crystal; functional; E − E_initial [eV]
Si: the Si(001) surface with 1 F, 1 Si and 1 H added, structure 4b74e0; r²SCAN; -0.92
HfO2: the (−111) surface of monoclinic HfO2 with 5 F and 1 H added, and 2 O removed, structure 79d062; PBEsol; -0.29
GaN: GaN with 1 C, 1 Ga and 1 O added, and 2 N removed, in charge state +1, structure c97fc1; PBEsol; -0.50
MoS2: monolayer MoS2 with 1 Cl and 1 H added, and 1 S removed, structure 6065c4; r²SCAN; -0.76
SiC: 4H-SiC with 1 C, 1 N and 1 O added, and 2 Si removed, structure cc1b23; r²SCAN; -14.69
InSe: monolayer InSe with 1 F and 2 O added, structure eb7f5a; r²SCAN; -0.03
Ru(0001) + 1 Cu + 1 O + 1 H (structure 909087); r²SCAN; -2.08
In2O3: In2O3 with 4 F added and 1 O removed, in charge state −1, structure 26af9a; PBEsol; -0.07
MgO: MgO with 1 B, 1 O and 2 H added, and 2 Mg removed, in charge state −1, structure 0c2d95; PBEsol; -7.65
SiO2: α-quartz with 1 N added and 2 O removed, in charge state +1, structure f463ed; PBEsol; -1.47
GaAs: GaAs with 1 Te added and 3 As removed, in charge state −1, structure ff48ef; PBEsol; -1.14
Al2O3: the α-Al2O3(0001) surface with 2 F, 2 O and 2 H added, structure 29f458; r²SCAN; -6.28
Ge: the Ge(001) surface with 3 O and 1 P added, structure 7b8cf8; PBEsol; -4.97